Computed values

With transition-state theory on r²SCAN+rVV10 (no better than guessing on published processes), we obtain for the initial uptake of RuO4 after the inhibitor butylamine (100 Pa; a full layer wherever it stays) on TiN(100) (bare) versus OH-terminated a-SiO₂ at 4.1 per nm² (precursor pressure of 10 Pa) (remark: this method missed its lab check on sticking probabilities; first steps on ideal surfaces, not a film's selectivity; one patch of a glass that a learned potential made; the limits are for a further step that takes 1 s or no time; the slab has a lower form; this approach missed its lab check on selectivity; uptake on TiN(100) is rough) a lower-bound estimate of the decadic logarithm of the uptake-rate ratio of TiN(100) to SiO₂ at 150 °C of 11.3, a lower-bound estimate of the decadic logarithm of the uptake-rate ratio of TiN(100) to SiO₂ at 250 °C of 10.0, a lower-bound estimate of the decadic logarithm of the uptake-rate ratio of TiN(100) to SiO₂ at 350 °C of 9.1, a log10(r_TiN(100)/r_SiO₂) upper bound (150 °C) of 23.4, a log10(r_TiN(100)/r_SiO₂) upper bound (250 °C) of 22.0 and a log10(r_TiN(100)/r_SiO₂) upper bound (350 °C) of 21.1.